Computed values

LDA run on Hf4C3N (space group Pm-3m) finished: formation energy = -1.37 eV/atom